{"compound": "zinc-blende InSb(110) slab", "space_group": "F-43m, No. 216", "system": "t_film = 6.9 Å", "method": "PET-MAD-S 1.6 (machine-learned potential)", "surface formation energy [J m⁻²]": 0.49}
{"compound": "Ta3Ga2", "space_group": "P4/mbm", "system": "(100) surface, 3.4 Å film", "method": "PBEsol", "average nearest-neighbor distance ⟨dNN⟩ [angstrom]": 2.695, "slab thickness between the outermost nuclei [angstrom]": 2.536, "shortest interatomic distance [angstrom]": 2.686}
{"compound": "YSc2InN4", "space_group": "I-4m2", "system": "Zn substituting for In, under -0.75% of biaxial strain in the (001) plane, 1 in 5", "method": "r²SCAN+D3(BJ)", "remark": "doubtful", "total spin moment ms of the cell [Bohr magnetons]": 0.269, "largest atomic spin magnetic moment [Bohr magnetons]": 0.030}
{"compound": "Mg3NP", "space_group": "Pnma, No. 62", "method": "PBE", "volume [A^3/atom]": 14.7}